PBE run on ZnLi2Si3(11-20) slab in P3m1, trigonal, 4.1 Å thick film finished: surface energy = 0.73 J/m²
PET-OMAD-S (machine-learned potential) run on ScTlS2 in P63/mmc, (11-20) surface, 3.8 Å film finished: surface energy = 0.44 J/m²